- bare anatase TiO2(101), one impact of a neutral 25 eV Ar atom, normal incidence, aimed 0.1 Å from the highest Ti atom, on a line passing 1.58 Å from O at the top and 0.10 Å from Ti 0.9 Å below the top, slab at 0 K, depth measured below the host's highest atom, negative above it: r²SCAN molecular dynamics (remark: one trajectory, not a mean) kinetic energy of the projectile (at 45.8 fs) 2.32 eV, kinetic energy of the projectile (at 62.7 fs) 2.85 eV, kinetic energy of the projectile (at 79.3 fs) 2.87 eV, kinetic energy of the projectile (at 96 fs) 2.85 eV, kinetic energy of the projectile (at 114.4 fs) 2.83 eV
- low-cristobalite SiO$_{2}$(101) carrying 4.9 Si-H per square nanometre, one impact of a neutral 25 eV Ar atom, normal incidence, impact parameters 0.66 Å to H (0.8 Å above the surface) and 1.16 Å to Si (0.5 Å below), slab at 0 K, depth measured from the topmost host atom, positive inward: r²SCAN molecular dynamics (remark: the total energy wasn't well conserved; one trajectory, not a mean) kinetic energy of the projectile (at 1.2 fs) 25.00 eV, kinetic energy of the projectile (at 7.1 fs) 24.85 eV, kinetic energy of the projectile (at 13 fs) 23.94 eV, kinetic energy of the projectile (at 19 fs) 20.56 eV, kinetic energy of the projectile (at 26.1 fs) 16.34 eV, kinetic energy of the projectile (at 33.5 fs) 13.50 eV
- bare amorphous Al2O3, one impact of a neutral 15 eV Ar atom, incident along the normal, aimed at a point 0.1 Å from the highest Al atom, on a line that passes 0.10 Å from Al 0.5 Å below the top and 1.69 Å from O at the top, slab at 0 K, depths below the host's highest atom, negative above it: r²SCAN molecular dynamics (remark: the total energy wasn't well conserved; one trajectory, not a mean; a learned potential made the glass) kinetic energy of the projectile (at 1.3 fs) 15.03 eV, kinetic energy of the projectile (at 8.9 fs) 15.04 eV, kinetic energy of the projectile (at 16.6 fs) 14.80 eV, kinetic energy of the projectile (at 24.4 fs) 12.65 eV, kinetic energy of the projectile (at 31.7 fs) 3.79 eV, kinetic energy of the projectile (at 41 fs) 0.52 eV
- bare TiN(100) surface, one impact of a neutral 50 eV Ar atom, at normal incidence, aiming point 0.1 Å from the highest-lying atom (N), impact line 0.10 Å from top N and 0.10 Å from Ti 2.2 Å deeper than the top, slab temperature 0 K, depths taken below the host's highest atom, negative above it: r²SCAN molecular dynamics (remark: one trajectory, not a mean) kinetic energy of the projectile (at 26.3 fs) 7.29 eV, kinetic energy of the projectile (at 48.5 fs) 0.51 eV, kinetic energy of the projectile (at 112.3 fs) 2.57 eV, kinetic energy of the projectile (at 143.1 fs) 5.29 eV, kinetic energy of the projectile (at 167.1 fs) 6.20 eV, kinetic energy of the projectile (at 191.2 fs) 6.24 eV
- β-Si$_{3}$N$_{4}$(0001) functionalized with 6.0 F/nm² and 6.0 NH/nm², one impact of a neutral 50 eV Ar atom, normal incidence, impact parameters 0.15 Å to H (0.7 Å above the surface) and 0.52 Å to N (0.2 Å below), slab at 0 K, depth measured from the topmost host atom, positive inward: r²SCAN molecular dynamics (remark: one trajectory, not a mean) kinetic energy of the projectile (at 24.1 fs) 17.94 eV, kinetic energy of the projectile (at 31.7 fs) 11.37 eV, kinetic energy of the projectile (at 76.2 fs) 0.61 eV, kinetic energy of the projectile (at 139 fs) 2.51 eV, kinetic energy of the projectile (at 185.4 fs) 4.07 eV, kinetic energy of the projectile (at 212.6 fs) 4.15 eV
- fluorinated monoclinic HfO$_{2}$($\bar{1}$11) with 18.3 F per nm², after 4.6 exchanges per nm² of O for 2 F, one impact of a neutral 25 eV Ar atom, normal incidence (θ = 0°), target point 0.1 Å from the highest Hf atom, passing 1.35 Å from F 1.2 Å above the top and 1.67 Å from F 1.0 Å above the top, slab held at 0 K, depth below the uppermost host atom (negative values above it): r²SCAN molecular dynamics (remark: the total energy wasn't well conserved; one trajectory, not a mean) kinetic energy of the projectile (at 1.2 fs) 25.03 eV, kinetic energy of the projectile (at 7.1 fs) 24.96 eV, kinetic energy of the projectile (at 13 fs) 24.27 eV, kinetic energy of the projectile (at 19 fs) 20.67 eV, kinetic energy of the projectile (at 26.8 fs) 9.38 eV, kinetic energy of the projectile (at 31.4 fs) 1.28 eV
- MoS$_{2}$ (monolayer), one impact of a neutral 50 eV Ar atom, angle to normal: 75°, impact parameters: 1.74 Å and 1.81 Å (two top-layer S atoms), slab temperature: 0 K, depth origin: topmost host atom, positive downward: r²SCAN molecular dynamics (remark: one trajectory, not a mean) kinetic energy of the projectile (at 0.8 fs) 50.02 eV, kinetic energy of the projectile (at 5 fs) 50.01 eV, kinetic energy of the projectile (at 9.2 fs) 49.99 eV, kinetic energy of the projectile (at 13.4 fs) 49.99 eV, kinetic energy of the projectile (at 17.6 fs) 49.94 eV, kinetic energy of the projectile (at 21.8 fs) 49.77 eV
- Si(100)-(2×1), with one Cl on each dimer atom, one impact of a neutral 25 eV Ne atom, incident along the normal, on a line that passes 1.91 Å from Si 1.2 Å below the top and 0.14 Å from Si 2.5 Å below the top, slab at 0 K, depths below the host's highest atom, negative above it: r²SCAN molecular dynamics (remark: one trajectory, not a mean) kinetic energy of the projectile (at 351.2 fs) 0.20 eV
- clean Ru(0001) surface, one impact of a neutral 50 eV Ar atom, projectile launched perpendicular to the surface, aimed to miss top-layer ruthenium by 0.77 Å and ruthenium 2.0 Å deep by 1.30 Å, 0 K substrate, depths taken from the highest host atom, negative above it: r²SCAN molecular dynamics (remark: one trajectory, not a mean) kinetic energy of the projectile (at 0.8 fs) 50.02 eV, kinetic energy of the projectile (at 5 fs) 49.95 eV, kinetic energy of the projectile (at 9.2 fs) 49.73 eV, kinetic energy of the projectile (at 13.4 fs) 48.53 eV, kinetic energy of the projectile (at 17.8 fs) 38.73 eV, kinetic energy of the projectile (at 22 fs) 15.73 eV
- self-standing graphene sheet, one impact of a neutral 25 eV F atom, incident along the normal, aimed at a point 0.1 Å from the highest C atom, on a line that passes 0.10 Å from C at the top and 1.36 Å from C at the top, slab at 0 K, depths below the host's highest atom, negative above it: r²SCAN molecular dynamics (remark: one trajectory, not a mean) kinetic energy of the projectile (at 0.6 fs) 26.30 eV, kinetic energy of the projectile (at 4.4 fs) 26.52 eV, kinetic energy of the projectile (at 8.2 fs) 26.15 eV, kinetic energy of the projectile (at 12.7 fs) 14.51 eV, kinetic energy of the projectile (at 13.9 fs) 5.71 eV, kinetic energy of the projectile (at 34.8 fs) 0.61 eV
- bare (100) face of Si$_{0.5}$Ge$_{0.5}$ reconstructed into a p(2×2) pattern of tilted dimers, one impact of a neutral 50 eV Ar atom, incident at 55° from the normal, on a line that passes 0.66 Å from Si 3.0 Å below the top and 1.91 Å from Si 1.8 Å below the top, slab at 0 K, depths below the host's highest atom, negative above it: r²SCAN molecular dynamics (remark: one trajectory, not a mean) kinetic energy of the projectile (at 0.8 fs) 50.04 eV, kinetic energy of the projectile (at 5 fs) 50.03 eV, kinetic energy of the projectile (at 9.2 fs) 49.97 eV, kinetic energy of the projectile (at 13.4 fs) 49.77 eV, kinetic energy of the projectile (at 17.6 fs) 49.32 eV, kinetic energy of the projectile (at 21.8 fs) 48.50 eV
- monolayer of WSe2, one impact of a neutral 25 eV Ar atom, incident along the normal, aimed at a point 0.1 Å from the middle of the widest gap between the top atoms, on a line that passes 1.81 Å from Se at the top and 1.94 Å from Se at the top, slab at 0 K, depths below the host's highest atom, negative above it: r²SCAN molecular dynamics (remark: one trajectory, not a mean) kinetic energy of the projectile (at 38.2 fs) 4.01 eV, kinetic energy of the projectile (at 81.4 fs) 0.35 eV, kinetic energy of the projectile (at 114.5 fs) 1.45 eV, kinetic energy of the projectile (at 135.7 fs) 2.92 eV, kinetic energy of the projectile (at 165.3 fs) 4.82 eV, kinetic energy of the projectile (at 178.7 fs) 4.89 eV